Computed values

Task: estimate the PET-OMat-S (machine-learned potential) result for a neutral gold antisite on the scandium site (Au_Sc) (next to 4 Au, 4 Pt and 6 Sc) in Au₃PtSc₄ (space group #47) (32-atom cell, chemical potentials of the pure elements).
Answer: ΔEf 0.02 eV

Q: What does r2SCAN+rVV10 give for the (110) Ni₃Pt₂Fe₃Mn₂ surface (space group #99) (7.3 Å thin film) (remark: not the ground state; doubtful: it includes the strain energy of another functional's geometry)?
A: The γ_surf is 2.28 J/m2.